First-principles data

RbK3Na2As2(11-20) surface in P3m1, 5.3 Å film by DFT (PBEsol) -> IP 2.31 eV
magnesium ditelluride(010) surface in Pnnm, 17.6 Å film by r2SCAN meta-GGA -> IP 4.98 eV
BaBi2O6(10-11) surface in P-31m, 11.1 Å film by r2SCAN meta-GGA -> IP 7.05 eV
silver nickelate(100) surface in C2/m, 15.6 Å film by r2SCAN meta-GGA -> IP 5.36 eV
alpha-osmium tetraphosphide(010) surface in P21/c, 4.7 Å film by r2SCAN+SOC -> IP 5.39 eV
B5P2AsSb2(100) surface in C2, 7.7 Å film by HISS -> IP 5.34 eV
Sn2OFBr(110) surface in Cmme, 10.3 Å film by HSE06 hybrid DFT -> IP 5.78 eV
Cu2ZnO3(100) surface in Pmmn, 3.9 Å film by vdW-DF3-opt2 -> IP 5.79 eV
Sr2Sn, slab cut parallel to the (001) plane, about 10 Å thick by HISS -> IP 2.66 eV
BeGeN2(010) surface in Pna21, 5.9 Å film by HSE06 hybrid DFT -> IP 6.84 eV
SrZnCl4(001) surface in I41/a, 3.6 Å film by SG4 -> IP 7.33 eV
Cd2HgZn2Se5(11-20) surface in R3m, 4.2 Å film by r2SCAN meta-GGA -> IP 5.95 eV
InTiF5(010) surface in Imm2, 4.5 Å film by r2SCAN meta-GGA -> IP 7.70 eV
Au2BrI, point defect Cl_I in a sheet, 1 in 9 by HISS (remark: doubtful) -> IP 5.83 eV
rubidium metaphosphate(100) surface in P21/c, 11.9 Å film by r2SCAN+D3(BJ)-ATM -> IP 6.48 eV
silver aluminum disulfide(010) surface in Pna21, 15.7 Å film by r2SCAN meta-GGA -> IP 6.34 eV
CsRbPb2Bi2(010) surface in Imm2, 10.5 Å film by r2SCAN meta-GGA -> IP 3.52 eV
Bi2Se2Te, freestanding sheet by sX-LDA (remark: doubtful) -> IP 5.97 eV
Mg2HgZn2Se5(100) surface in I-4m2, 8.3 Å film by r2SCAN meta-GGA -> IP 5.74 eV
Li2SrGeS4 in I-42m, (100) surface, 6.5 Å film by DFT (PBEsol) -> IP 6.58 eV
β-BiFeO3 in Pnma, (001) surface, 5.4 Å film by HSE06 hybrid DFT (remark: not the ground state) -> IP 4.97 eV
SrAsH(110) surface in P21/m, 9.5 Å film by r2SCAN meta-GGA -> IP 3.75 eV
LiCaSb(001) surface in Pnma, 4.1 Å film by HSE12 -> IP 3.71 eV
PbTe2(001) surface in Pa-3, 15.3 Å film by HSEsol -> IP 4.66 eV